Task: estimate the ωB97M-V/SMD//B3LYP-D4 result for the aqueous reaction H2O + Si(OH)(SiH3)3 → Si(OH)2(SiH3)2 + SiH4 (undissociated molecules at 1 mol/L in pure water, no explicit solvent) (remark: checked against only a few measurements).
Answer: ΔrG(25 °C) -99.7 kJ/mol and electronic energy of reaction -84.3 kJ/mol

Q: What does PBE0-D3(BJ)/SMD//B3LYP-D4 give for the aqueous reaction H2O2 + GeHF3 → H2O + GeF3(OH) (undissociated molecules at 1 mol/L in pure water, no explicit solvent) (remark: checked against only a few measurements)?
A: The ΔrG(25 °C) is -346.3 kJ/mol.

Q: What does PBE0-D3(BJ)/SMD//B3LYP-D4 give for the aqueous reaction HF + H12N4O2Si4 (SMILES O[Si]1(O)N[SiH2]N[SiH2]N[SiH2]N1) → SiF(OH)2(NHSiH2NHSiH2NHSiH2NH2) (undissociated molecules at 1 mol/L in pure water, no explicit solvent) (remark: checked against only a few measurements; the continuum hydrates HF too weakly)?
A: The ΔrG(25 °C) is -58.2 kJ/mol.

Q: What does PBE0-D3(BJ)/SMD//B3LYP-D4 give for the solution-phase reaction CH3C(O)OOH + SiH(OH)(GeH3)2 → CH3COOH + Si(OH)2(GeH3)2 (solvent: water) (undissociated molecules at 1 mol/L in pure water, no explicit solvent) (remark: checked against only a few measurements)?
A: The ΔrG(25 °C) is -426.4 kJ/mol.

Task: estimate the LC-ωPBE-D3(BJ)/SMD//B3LYP-D4 result for the solution-phase process HF + [B(OH)4]⁻ → H2O + [BF(OH)3]⁻ (solvent: water) (undissociated molecules at 1 mol/L in pure water, no explicit solvent) (remark: ωB97M-V favors borates' fluorination far too much, to judge by measurements; the continuum hydrates HF too weakly).
Answer: ΔrG(25 °C) -56.6 kJ/mol

Task: estimate the LC-ωPBE-D3(BJ)/SMD//B3LYP-D4 result for the aqueous reaction H2SO4 + Al(OH)2(OAl(OH)2(H2O))(H2O) → S(O)2(OH)(OAl(OH)2(H2O)) + Al(OH)3(H2O) (undissociated molecules at 1 mol/L in pure water, no explicit solvent) (remark: checked against only a few measurements).
Answer: ΔrG(25 °C) -19.3 kJ/mol

Task: estimate the LC-ωPBE-D3(BJ)/SMD//B3LYP-D4 result for the solution-phase reaction HF + Si(OH)(OSiH3)(NHSiH3)2 → SiH3(NH2) + SiF(OH)(OSiH3)(NHSiH3) (solvent: water) (undissociated molecules at 1 mol/L in pure water, no explicit solvent) (remark: checked against only a few measurements; the continuum hydrates HF too weakly).
Answer: ΔrG(25 °C) -61.7 kJ/mol

Q: What does r2SCAN-D4/SMD//B3LYP-D4 give for the aqueous reaction H2O + Si(OH)2(NHSiH3)2 → SiH3(NH2) + Si(OH)3(NHSiH3) (undissociated molecules at 1 mol/L in pure water, no explicit solvent) (remark: checked against only a few measurements)?
A: The ΔrG(25 °C) is -39.0 kJ/mol.

Q: What does ωB97M-V/C-PCM//B3LYP-D4 give for the aqueous transformation of the reactants NH2OH and Ga(OH)2(NHGa(OH)2(H2O))(H2O) into the products Ga(OH)2(ONH2)(H2O) and Ga(OH)2(NH2)(H2O) (undissociated molecules at 1 mol/L in pure water, no explicit solvent) (remark: checked against only a few measurements)?
A: The ΔrG(25 °C) is -30.5 kJ/mol.

Q: What does r2SCAN-D4/SMD//B3LYP-D4 give for the solution-phase reaction HF + SiH2Br(SiH3) → HBr + SiH2F(SiH3) (solvent: water) (undissociated molecules at 1 mol/L in pure water, no explicit solvent) (remark: checked against only a few measurements; the continuum hydrates HF too weakly)?
A: The ΔrG(25 °C) is -21.5 kJ/mol.

Task: estimate the r2SCAN-D4/SMD//B3LYP-D4 result for the solution-phase reaction CH3C(O)OOH + GeF3(SiH3) → CH3COOH + GeF3(OSiH3) (solvent: water) (undissociated molecules at 1 mol/L in pure water, no explicit solvent) (remark: checked against only a few measurements).
Answer: ΔrG(25 °C) -390.5 kJ/mol

Task: estimate the ωB97M-V/SMD//B3LYP-D4 result for the solution-phase reaction HCl + SiH(OSiH3)3 → H2 + SiCl(OSiH3)3 (solvent: water) (undissociated molecules at 1 mol/L in pure water, no explicit solvent) (remark: checked against only a few measurements).
Answer: ΔrG(25 °C) -75.9 kJ/mol and electronic energy of reaction -74.1 kJ/mol